defect chalcopyrite cadmium gallium selenide (-1% isotropic strain within the (001) plane) was studied in r²SCAN, where its lattice parameter a equals 5.755 Å, its c equals 10.94 Å, its density ρ equals 5.205 g/cc, its mean NN distance equals 2.453 Å, its distance from cadmium to the closest atom in its first coordination shell equals 2.650 Å and its longest center-to-vertex distance in the Cd coordination polyhedron equals 2.650 Å. In the lab, unstrained CdGa2Se4 (defect chalcopyrite, I-4) shows a = 5.743, c = 10.73 Å (298 K) and a density of 5.32 g/cm³.
Gd4EuGeSi2 (space group I4/mcm) was studied in PBE+U, where its lattice parameter a equals 7.725 Å and its c equals 13.97 Å.
Within r²SCAN, Sr₂HfTiO₆ (space group Pmm2, no. 25) is found to have a lattice parameter a of 4.026 Å, a lattice constant b of 7.971 Å, a c of 4.057 Å, a density ρ of 6.346 g/cc, a mean NN distance of 2.103 Å and a distance from titanium to the closest atom in its first coordination shell of 1.856 Å.
AlBNAs (space group P3m1, no. 156) was studied in r²SCAN, where its lattice parameter a equals 3.246 Å, its c equals 5.419 Å, its density ρ equals 4.256 g/cc and its mean NN distance equals 1.797 Å.
PbCdTe₂ (space group R3̄m, no. 166) was studied in PBEsol, where its lattice parameter a equals 4.405 Å, its c equals 21.49 Å, its density ρ equals 7.930 g/cc and its mean NN distance equals 3.067 Å.
Within PBE, WMo (space group Cmmm, no. 65) (-0.8% axial strain in the [001] direction) is found to have a lattice parameter a of 3.179 Å, a lattice constant b of 4.503 Å, a c of 4.446 Å, a density ρ of 14.60 g/cc, a mean NN distance of 2.733 Å and a distance from molybdenum to the closest atom in its first coordination shell of 2.733 Å.
HfZr3O8 (space group Pmm2) (-1.6% biaxial strain in the (100) plane) was studied in PBE, where its lattice parameter a equals 3.664 Å, its lattice constant b equals 7.117 Å, its c equals 5.194 Å, its density ρ equals 7.113 g/cc, its mean NN distance equals 2.074 Å and its distance from hafnium to the closest atom in its first coordination shell equals 2.064 Å.
Within PBEsol, PdNiSi2 (space group P21) (-2.25% uniaxial strain along [001]) is found to have a lattice parameter a of 4.519 Å, a lattice constant b of 4.895 Å, a c of 4.560 Å, a density ρ of 7.291 g/cc, a mean NN distance of 2.409 Å and a distance from silicon to the closest atom in its first coordination shell of 2.394 Å.